α-cristobalite SiO2(101) with a surface OCH3 density of 4.9 nm⁻², Mo(CO)6 adsorbed, 1.63 nm² of surface per supercell; transition-state theory on optB88-vdW//r²SCAN+rVV10 (remark: not checked against measurements; a lower, reacted state exists); lg(k_des/s⁻¹), molecular desorption, T = 150 °C: 10.6; lg(k_des/s⁻¹), molecular desorption, T = 250 °C: 11.8; lg(k_des/s⁻¹), molecular desorption, T = 350 °C: 12.6